Calculated properties

| Compound | Symmetry | Functional | Result |
|---|---|---|---|
| ZrSnSi2O7 | C2 | DFT-r2SCAN | elastic constant (C11) 280 GPa; elastic constant (C12) 64.0 GPa; elastic constant (C13) 96.0 GPa; elastic constant (C22) 149 GPa; elastic constant (C23) 102 GPa; elastic constant (C33) 197 GPa |
| hexagonal WMoSeS₃ | P6̄m2, #187 | r2SCAN+rVV10 and r2SCAN | elastic constant (C11) 232 GPa; elastic constant (C12) 55.8 GPa; elastic constant (C13) 10.4 GPa; elastic constant (C33) 48.6 GPa; elastic constant (C44) 15.7 GPa |